DFT results

## SOCl2/α-cristobalite SiO2(101), surface groups: 2.4 OSiMe3 nm⁻² + 2.4 OH nm⁻², molecular adsorbate, areal density 0.61 nm⁻²
r2SCAN+rVV10 results
remark: distant slab atoms move, so it may depend on the cell's size; one of several forms of this termination; at best metastable, as a reacted form is lower in r2SCAN+rVV10
shortest hydrogen bond (O-H···O, from the surface's H to the acceptor): 1.91 Å
largest change in S-Cl bond length on adsorption: 0.012 Å
largest change in S-O bond length on adsorption: 0.008 Å